Computed values

Compound	Space group	System	Functional	Remark	Result
SC16 GaAs	-	substitutional Ca impurity at the Ga site (CaGa), 1 of 16 replaced	DFT-LDA	doubtful: it includes the strain energy of another functional's geometry	substitution energy -0.72 eV
spinel V2MgO4	Fd-3m	substitutional Ca impurity at the vanadium site (Ca_{V}), doped with 12.5% calcium	mBEEF	not the ground state	spin polarisation of the electronic states near the Fermi level 100 %; net magnetic moment of the simulation cell (spin only) 13 μB; maximum local spin moment 1.879 μB
InYO3(100) slab	Pnma	8.7-Å-thick slab	r²SCAN+rVV10	-	γ_surf 1.61 J/m²
ordered W1.5Mo0.5Cr	P4/mmm	-	PET-OMat-S (machine-learned potential)	-	heat of formation 0.04 eV atom⁻¹
TaK3SeTe3	R3m	neutral Ta on the Te site (TaTe), 32-atom supercell, referenced to the pure elements	r2SCAN meta-GGA	-	defect formation enthalpy ΔH_f 7.59 eV
Sc2Cu2Si3	P21/m	neutral Si vacancy (6-fold site), 28-atom cell	r2SCAN meta-GGA	-	mean outward NN displacement Δr around the defect -0.041 Å; max. displacement of host atoms 0.064 Å
L12 Pd3Ti	Pm-3m	-	r²SCAN+rVV10	-	average DOS within approximately ±0.4 eV of the Fermi level 0.763 states/eV per atom
Bi5Ba8Se	I-4	-	GGA-PBEsol	-	average DOS within approximately ±0.4 eV of the Fermi level 0.650 states/eV per atom